First-principles data

DFT-HSE06 run on sinoite (disilicon dinitride oxide), Li interstitial (Li_i) (remark: this charge state isn't settled) finished: distance from the Li atom to its nearest neighbour, O (charge -1) = 1.78 Å, distance from the Li atom to its nearest neighbour, O (charge -3) = 1.82 Å